Q: What does DFT-r2SCAN give for Sc2PdAl3 (R-3m)?
A: The average partial charge on scandium by Bader partitioning is 1.45 e, the average partial charge on palladium by Bader partitioning is -2.71 e and the average partial charge on aluminum by Bader partitioning is -0.06 e.

Q: What does r2SCAN+rVV10 give for Rb4Ce3NpS8 (R-3m)?
A: The shortest Np–S bond length is 2.84 Å, the shortest Ce–S bond length is 2.87 Å and the shortest Rb–S bond length is 3.34 Å.

Q: What does DFT-r2SCAN give for PtAlO2 (R-3m)?
A: The color coordinate L* is 62, the CIE a* is 8, the yellowness (b*) is -1 and the chroma C* is 8.

Q: What does DFT-r2SCAN give for LaInAl (Immm)?
A: The color coordinate L* is 73, the CIE a* is 2, the yellowness (b*) is -1 and the chroma C* is 2.

Task: estimate the r2SCAN+rVV10 result for K4Ge(P2S6)2 (C2/c).
Answer: bulk/shear modulus ratio 1.87, longitudinal sound velocity 3.45 km s⁻¹, transverse speed of sound 1.93 km s⁻¹, Debye sound velocity v_D 2.15 km s⁻¹, Debye temperature 218 K and κ_min 0.47 W/(m·K)

Task: estimate the DFT-r2SCAN result for LaIn2Ga (P4/mmm).
Answer: Drude plasma frequency 5.73 eV, root-mean-square Fermi velocity 7.97 ×10⁵ m/s, λ × ρ_0 12.8 ×10⁻¹⁶ Ω m², minimum plasma frequency 5.10 eV, maximum plasma frequency 6.02 eV and ρλ product along the best axis 11.7 ×10⁻¹⁶ Ω m²

Q: What does DFT-r2SCAN give for SrCaCuF6 (P-31c)?
A: The crystallographic density D_x is 3.64 g cm⁻³.

Q: What does DFT-r2SCAN give for KAu2F7 (C2/c)?
A: The m_e* (⊥ bc) is 2.3 mₑ and the electron effective mass along [001] is 18 mₑ.

Task: estimate the r2SCAN+rVV10 result for BaAg2ZrBr8 (P-1).
Answer: shortest Zr–Br bond length 2.61 Å, shortest Ag–Br bond length 2.63 Å and shortest Ba–Br bond length 3.19 Å

Task: estimate the DFT-r2SCAN result for LaZn2Ge2 (P4/nmm).
Answer: R(450 nm) 58 %, R(550 nm) 59 %, R(633 nm) 60 % and R(650 nm) 60 %

Q: What does DFT-r2SCAN give for TaNb14Ir (Cmmm)?
A: The Re(ε) at 633 nm is -7.6 and the optical dielectric constant (imaginary part, 633 nm) is 25.

Task: estimate the DFT-r2SCAN result for Sr2Ir3InGa4 (P-4m2).
Answer: average partial charge on strontium by Bader partitioning 1.40 e, average partial charge on iridium by Bader partitioning -1.37 e, average partial charge on indium by Bader partitioning 0.19 e and average partial charge on gallium by Bader partitioning 0.28 e